Calculated properties

At the optB88-vdW//rev-vdW-DF2 level, CH3CHO adsorbed on Mo(110) (remark: the same calculation in rev-vdW-DF2 missed its lab check on binding energies) shows a ΔG of adsorption at 200 °C and a pressure of 10 Pa, harmonic adsorbate model of -0.77 eV, a ΔG of adsorption at 300 °C and a pressure of 10 Pa, harmonic adsorbate model of -0.50 eV and a ΔG of adsorption at 400 °C and a pressure of 10 Pa, harmonic adsorbate model of -0.23 eV.